* CsOsF₆ (space group No. 166), +3.6% [11̄00]/[112̄0] shear strain: HSE06 highest spin moment of any atom 1.726 μB, E_strain 0.530 meV per atom, shearing stress (τ) 0.239 GPa
* KNdSe2 (space group R-3m): HISS highest spin moment of any atom 2.997 μB